{"compound": "orthorhombic In2CaSe4", "space_group": "No. 70", "method": "the study of doping limits (r²SCAN, against HSE06's band edges)", "n-type doping limit below the conduction band minimum [eV]": 0.47}
{"compound": "alpha-cristobalite GeO2", "space_group": "No. 92", "method": "the study of doping limits (r²SCAN, against HSE06's band edges)", "n-type doping limit below the conduction band minimum [eV]": -0.29}
{"compound": "monoclinic ZnBaS2", "space_group": "No. 15", "method": "the study of doping limits (r²SCAN+rVV10, against HSE06's band edges)", "n-type doping limit below the conduction band minimum [eV]": 0.89}
{"compound": "monoclinic SnHgCu2SeS3", "space_group": "No. 8", "method": "the study of doping limits (r²SCAN, against HSE06's band edges)", "n-type doping limit below the conduction band minimum [eV]": -0.13, "VBM-referenced Fermi energy at the hole-doping limit [eV]": 0.19, "larger of the doping-limit offsets E_C − E_lim(n) and E_lim(p) − E_V [eV]": 0.19}
{"compound": "AgAuInGaO4", "space_group": "Pmma", "method": "the study of doping limits (r²SCAN, against HSE06's band edges)", "n-type doping limit below the conduction band minimum [eV]": 0.20, "VBM-referenced Fermi energy at the hole-doping limit [eV]": -1.20}
{"compound": "hexagonal CaTe", "space_group": "No. 194", "method": "the study of doping limits (r²SCAN+rVV10, against HSE06's band edges)", "n-type doping limit below the conduction band minimum [eV]": -0.95, "VBM-referenced Fermi energy at the hole-doping limit [eV]": -0.67, "larger of the doping-limit offsets E_C − E_lim(n) and E_lim(p) − E_V [eV]": -0.67}
{"compound": "Rb2CaO2", "space_group": "Pbcn", "method": "the study of doping limits (r²SCAN, against HSE06's band edges)", "n-type doping limit below the conduction band minimum [eV]": 0.68}
{"compound": "monoclinic ordered IrSb0.5P1.5", "space_group": "No. 4", "method": "the study of doping limits (r²SCAN+rVV10, against HSE06's band edges)", "n-type doping limit below the conduction band minimum [eV]": 0.05}